First-principles data

PET-OMat-S (machine-learned potential) gives TiZnIn2 (space group P4/mmm) a formation energy of -0.11 eV per atom.
PBEsol predicts that Cd3Zn3S2Te4 (space group Pm) has a formation energy of -0.44 eV per atom.
PET-OMat-S (machine-learned potential) gives Ga2PSb (space group C2/m) (remark: doubtful) a formation energy of -0.01 eV per atom.
WC predicts that LaNi2BiAs (space group P4/nmm) (remark: doubtful: it includes the strain energy of another functional's geometry) has a formation energy of -0.67 eV per atom.
LDA predicts that MnAgZn (space group P4/nmm) (remark: doubtful: it includes the strain energy of another functional's geometry) has a formation energy of -0.01 eV per atom.
r2SCAN gives TaMo3S6Te2 (space group Cm) (remark: doubtful: it includes the strain energy of another functional's geometry) a formation energy of -0.84 eV per atom.
PET-OMat-S (machine-learned potential) gives BaMg2AgIn (space group I4mm) a formation energy of -0.26 eV per atom.
PBEsol predicts that NdRh2P2 (space group P4/nmm) has a formation energy of -1.16 eV per atom.
r2SCAN predicts that LaAgAl4Ge2 (space group R-3m) (remark: doubtful: it includes the strain energy of another functional's geometry) has a formation energy of -0.36 eV per atom.
PBEsol predicts that Sr2Cu2SbAs (space group Imma) has a formation energy of -0.67 eV per atom.
PBEsol gives CuZnAs (space group P63mc) a formation energy of -0.02 eV per atom.
r2SCAN gives Mn2Ni12AlCd (space group I4/mmm) a formation energy of -0.16 eV per atom.
PBEsol gives Fe5Ge (space group P-3m1) a formation energy of -0.11 eV per atom.
PBEsol gives La3PdGe3 (space group Imm2) a formation energy of -0.88 eV per atom.
LDA predicts that Fe4Co5 (space group I4/mmm) (remark: doubtful: it includes the strain energy of another functional's geometry) has a formation energy of 0.09 eV per atom.
mBEEF gives KScSe2 (space group R3m) (remark: doubtful: it includes the strain energy of another functional's geometry) a formation energy of -1.78 eV per atom.